Computed values

cubic Na$_2$O$_4$S (Fd-3m) was studied in DFT (r2SCAN), where its shear modulus μ equals 37 GPa and its Young's modulus E equals 94 GPa. Experiment gives Na2O4S (thenardite, Fddd) a shear modulus of 22.3 GPa (single crystal, 298 K, isotropic average).
Mg2TaN3 (Cmc21) was studied in G0W0 from r2SCAN (with r2SCAN's spin-orbit coupling added), where its smallest direct bandgap in single-shot GW (G₀W₀) with spin–orbit effects equals 4.79 eV and its calculated ΔE$_g$ (direct minus fundamental, SOC-corrected G0W0) equals 0.19 eV.
Within DFT (r2SCAN), the (001) surface of VO2 (C2) is found to have a workfunction of 5.08 eV. In the lab, VO2 (P21/c) shows a work function of 4.81 eV.
tetragonal BeTa$_2$ (I4/mcm) was studied in G0W0 from r2SCAN, where its G0W0 quasiparticle lifetime of electrons 2 eV above the Fermi level equals 6.3 fs, its G0W0 electron inelastic mean free path at 2 eV equals 2.8 nm, its G0W0 electron inelastic mean free path at 5 eV equals 0.7 nm, its G0W0 quasiparticle lifetime of holes 2 eV below the Fermi level equals 3.1 fs and its G0W0 hole inelastic mean free path at 2 eV equals 0.9 nm.
Within r2SCAN+rVV10, triclinic Re$_2$SSe$_3$ (P-1) is found to have a volume per atom of 20.4 Å³ per atom.
orthorhombic As$_2$TeY$_3$ (Immm) was studied in r2SCAN+rVV10, where its volume per atom equals 25.9 Å³ per atom.
Within DFT (r2SCAN), tetragonal Bi$_2$CaLa$_2$ (I4/mmm) is found to have a volume per atom of 35.2 Å³ per atom.
SrZrP2 (R-3m) was studied in DFT (r2SCAN), where its thermal-conductivity-weighted median phonon mean free path at room temperature from r2SCAN BTE calculations equals 28.4 nm, its four-phonon contribution to the total scattering rate of heat-carrying phonons at room temperature (BTE, r2SCAN) equals 6.2 % and its r2SCAN gain in phonon thermal conductivity at room temperature with all elements monoisotopic equals 2.4 %.
The (1 0 3) facet of tetragonal Ho$_2$Mg (I4/mmm) was studied in r2SCAN+rVV10, where its workfunction equals 3.65 eV.
Within r2SCAN+rVV10, tetragonal AuCdCuSiTe$_4$ (I-4) is found to have a shear modulus μ of 20 GPa and a Young's modulus E of 53 GPa.
cubic BiNi$_2$O$_4$ (Fd-3m) was studied in DFT (r2SCAN) (remark: the magnetic order is undecided), where its net magnetization equals 0.44 μB per atom.
hexagonal SbTl (P6$_3$mc) was studied in DFT (r2SCAN), where its mass density equals 7.21 g/cm³, its formation energy ΔE$_{cp}$ relative to the most competing phases equals 132 meV/atom, its cohesive energy E$_c$ equals 2.21 eV per atom and its DOS at the Fermi level equals 0.05 per eV per atom.
tetragonal LaO$_4$TiTl (P4/nmm) was studied in G0W0 from r2SCAN, with spin-orbit coupling where it matters, at 300 K, where its G0W0 electron density-of-states effective mass equals 2.74 m₀.
cubic Cl$_6$Cs$_2$Ti (Fm-3m) was studied in r2SCAN+rVV10, where its E$_f$ equals -2.24 eV per atom. Experiment gives it a formation enthalpy of -1797 kJ/mol.
Within r2SCAN+rVV10, orthorhombic Ag$_2$BaSe$_4$Si (I222) is found to have a mass density of 5.61 g/cm³ and a cohesive energy E$_c$ of 3.94 eV per atom. When Ag2BaSe4Si (tetragonal, I-42m) is measured, the density is 5.631 g/cm³ (calculated from X-ray cell).
Within r2SCANh, rhombohedral CdGaSSb (R3m) is found to have a net magnetization of 0.00 μB per atom.
trigonal CHf$_2$N$_4$ (P-3m1) was studied in hybrid DFT (HSE06), where its phonon thermal conductivity in the direction of highest conductivity at room temperature from HSE06 Boltzmann transport calculations equals 3.31 W/(m·K).
Within DFT (r2SCAN), cubic In$_5$LiS$_8$ (F-43m) is found to have a r2SCAN Boltzmann-transport lattice thermal conductivity κ$_l$ along the best-conducting direction at room temperature of 3.90 W/(m·K).
Within r2SCAN+rVV10, monoclinic BrLaSe (P2$_1$/c) is found to have a volume per atom of 32.1 Å³ per atom.
The (11-23) facet of rhombohedral BaHf$_2$O$_6$Pb (R3) was studied in DFT (r2SCAN), where its surface energy γ equals 1.31 J m⁻².
Within r2SCAN, with independent particles, hexagonal InN$_3$Zr$_4$ (P6$_3$/mmc) is found to have an imaginary refractive index k of the film at 248 nm of 1.62 and a film RI at 248 nm of 2.23.
CuAlSiO4 (R3c) was studied in DFT (r2SCAN), where its shear modulus μ equals 27 GPa and its Young's modulus E equals 70 GPa.
Within DFT (r2SCAN), CaNiIn4 (Cmcm) is found to have a phonon contribution to the resistivity at room temperature along the best-conducting axis of 9.64 micro-ohm cm.
orthorhombic B$_2$BaSe$_6$ (Cmce) was studied in r2SCAN, on the structure from r2SCAN+rVV10, where its optical relative permittivity at the r²SCAN level equals 5.92.